Task: estimate the LDA on r2SCAN+rVV10 geometries result for a free-standing (100) slab of polar orthorhombic (Pca21) ZrO2 with 6 cation layers (polar axis c, 1×2 cell, bare, doped with 2 Ga for Zr and 1 O vacancy per 51 Å² cell, dopants in the outermost cation layer) (remark: not checked against measurements; the doped film is only metastable).
Answer: energy of solution per Ga ion, β-Ga2O3 taken up, monoclinic ZrO2 given off -0.207 eV per Ga and doping-induced shift of the dopant-side vacuum level relative to the far-side vacuum level 0.36 eV

Task: estimate the LDA on r2SCAN+rVV10 geometries result for a substrate-free SnO2 film (tetragonal rutile, P42/mnm) with (110) orientation and 6 layers of cations (2×1 cell, bare, doped with 2 Ga for Sn and 1 O vacancy per 43 Å² cell, dopants in the outermost cation layer) (remark: not checked against measurements).
Answer: solution energy (taking up β-Ga2O3 and giving off rutile SnO2) 0.385 eV per Ga and doping-induced shift of the dopant-side vacuum level relative to the far-side vacuum level 0.09 eV

Q: What does r2SCAN+rVV10 give for a free-standing (001) slab of polar orthorhombic (Pca21) Hf0.5Zr0.5O2 with 6 cation layers (polar axis c, Hf and Zr in alternate planes, 1×2 cell, with 2 × (OH⁻ added on the positive face and H⁺ added on the negative face), doped with 2 Ga for Hf and 1 O vacancy per 53 Å² cell, dopants in the middle layers) (remark: not checked against measurements; the doped film is only metastable; includes a lasting rearrangement of the host; includes a rearrangement of a face)?
A: The energy of solution per Ga ion, β-Ga2O3 taken up, monoclinic HfO2 given off is 0.777 eV per Ga.